Simulation summary

Calculations on the transition state of the gas-phase protolysis SiHCl3 + CH3C(O)OH → SiCl3OC(CH3)(O) + H2 (singlet path) with ωB97X-D3(BJ) yield a Si-H distance (breaking bond) of 1.64 Å, a Si-H Mayer bond order (breaking bond) of 0.56, a H-O distance (breaking bond) of 1.18 Å, a H-O Mayer bond order (breaking bond) of 0.49, a Si-O distance (forming bond) of 1.76 Å and a Si-O Mayer bond order (forming bond) of 0.88.
Calculations on the fourth intermediate in the aqueous oxidation of the Si-H bond of SiF3-H by H2O2 with F⁻ (3 further explicit waters, etchant at 1 mol/L, its parts already together, multistep oxidation; at this point: adduct) with B3LYP-D4/C-PCM yield a Si-H distance (bond to the leaving group) of 1.500 Å, a Si-O distance (new bond) of 1.841 Å and an angle between the new bond and the bond to the leaving group of 84 degrees.